DFT results

## YScAl<sub>2</sub>N<sub>4</sub> (No. 8)
LDA results
hole mass (harmonic mean over directions): 0.502 m_e

## MgCd<sub>5</sub>Se<sub>3</sub>Te<sub>3</sub> (No. 156)
PET-OMat-S (machine-learned potential) results
remark: without LO-TO splitting
top optical phonon: 245 cm-1

## Ni<sub>2</sub>AuGe (No. 225)
MACE-MPA-0 (machine-learned potential) results
volume: 13.5 Å³/atom

## Ti (No. 229)
PBE results
remark: doubtful: the cell is unstable against strain in DFT
elastic constant C11: 92.82 GPa
elastic constant C12: 114.7 GPa
elastic constant C44: 40.98 GPa